Computed values

Calculations on In2GeTe4 (space group R-3m) with rVV10 yield a volume of 31.7 Å³/atom.